Computed values

## BaAg2BSe4 (space group No. 121), carbon atom occupying a boron lattice site, substitution level 1/4
PET-MAD-S 1.6 (machine-learned potential) results
energy of substitution: 2.02 eV

## Pt3AgAu (space group Cm)
EAM (force field) results
mean atomic volume: 15.5 A^3/atom

## MoIrCo2 (space group P4/mmm), neutral Co-on-Mo antisite, 32-atom cell, from the pure elements
MACE-MPA-0 (machine-learned potential) results
E_f: 0.69 eV

## InAu2SbBi2 (space group No. 8)
r²SCAN results
remark: doubtful: it relaxed to a cell whose proportions differ from the given one's by over 8%
compression modulus: 68 GPa

## Ca3Ag2F8 (space group No. 10), (100) surface, 13.3 Å slab
r2SCAN+D3(BJ)-ATM results
calculated VBM–CBM gap: 2.29 eV

## LaTaN2O (space group P21/m), (010) surface, 7.8 Å film
r2SCAN+D3(BJ)-ATM results
surface energy γ: 1.16 J/m²

## In2TeSe (space group No. 8), atomically thin sheet, 4 monolayers
HSE06+D3 results
calculated VBM–CBM gap: 1.40 eV

## URu2Si2 (space group No. 139), (100) surface, 6.2 Å slab
r²SCAN results
remark: not the ground state
near-Fermi-level density of states (DOS, window half-width ≈ 0.2 eV): 0.716 states/eV per atom
DOS spin polarization near E_F: 19.67 %
largest local magnetic moment (spin contribution): 2.555 μB

## La2CoNiO5 (space group No. 2)
r²SCAN results
net spin moment: 0.33 Bohr magnetons per atom

## YScAsSe (space group No. 160), neutral vacancy on the yttrium sublattice, 52-site supercell
GGA-PBEsol results
near-Fermi-level density of states (DOS, window half-width ≈ 0.4 eV): 0.406 states/eV per atom

## LaCo2 (space group No. 227), nickel atom occupying a cobalt lattice site, substitution level 1/16
r²SCAN results
remark: doubtful: it includes the strain energy of another functional's geometry
energy of substitution: -0.35 eV

## W2Fe3Si (space group P63/mmc)
r²SCAN results
remark: doubtful
shear modulus (VRH average): 135.9 GPa
Hill-averaged Young's modulus: 342.7 GPa
C11: 443.6 GPa
C12: 153.4 GPa
C13: 133.2 GPa
C33: 419.2 GPa

## HfTiMo2N2 (space group Pm), neutral Mo-on-Ti antisite, 24-atom cell, from the pure elements
HSE06 results
remark: doubtful: it includes the strain energy of another functional's geometry
E_f: 2.16 eV

## Ti3TaGa2N2 (space group P3m1), Fe substituting for Ga (next to 6 Ga and 6 Ti), 1 in 8
r²SCAN results
near-Fermi-level density of states (DOS, window half-width ≈ 0.4 eV): 0.424 states/eV per atom
DOS spin polarization near E_F: 2.16 %
total magnetic moment per cell: 1.939 μB
largest local magnetic moment (spin contribution): 2.979 μB

## V4Se7S (space group No. 156)
r2SCAN+D3(BJ) results
net spin moment: 0.36 Bohr magnetons per atom

## InP (space group P42/mnm), (100) surface, 17.9 Å film
r2SCAN+D3(BJ)-ATM results
CBM depth below vacuum: 4.06 eV
measured: InP (F-43m): electron affinity = 4.3 eV ((100) face, cleaned and annealed surface, UV photoemission)

## Cr3Si-type Mo3Al, magnesium atom occupying an aluminum lattice site, substitution level 1/8
r²SCAN results
energy of substitution: 1.94 eV

## V8Pt (space group I4/mmm), (101) surface, 5.7 Å film
HSE06 results
calculated VBM–CBM gap: 0.00 eV

## B1 NaCl, (001) surface, 14.0 Å slab
r²SCAN results
surface energy γ: 0.20 J/m²
measured: surface energy = 0.3 J/m² ((001) face, extrapolated to 0 K, cleavage or contact angle)

## Ca2AgSi3 (space group No. 69), tin atom occupying a silicon lattice site (site 2 of 2), substitution level 1/12
GGA-PBEsol results
near-Fermi-level density of states (DOS, window half-width ≈ 0.4 eV): 0.256 states/eV per atom

## InGaSe2 (space group No. 25), atomically thin sheet, 2 monolayers
PBEsol+D3(BJ) results
CBM depth below vacuum: 4.42 eV

## Mg4ZnSSe4 (space group No. 1)
HSE06 results
formation energy: -1.32 eV atom⁻¹

## InAlP2 (space group No. 8), arsenic atom occupying a phosphorus lattice site (site 1 of 6), substitution level 1/18
HSE06 results
energy of substitution: 0.12 eV

## Zr2ScPt3Zn3 (space group No. 38)
r²SCAN results
density: 10.74 g/cm³
average nearest-neighbor distance: 2.672 angstrom
unit cell dimension a: 3.534 angstrom
unit-cell edge length b: 12.34 angstrom
cell length c: 7.157 angstrom
average distance from Sc to its 11 nearest neighbors: 2.934 angstrom